| formula | space group | system | theory | workfunction [eV] |
|---|---|---|---|---|
| trigonal LuScTe2(10-11) surface | P-3m1 | - | r2SCAN+rVV10 | 2.8 |
| LuZrCdTl5 | P4/mmm | (112) surface | r2SCAN | 4.0 |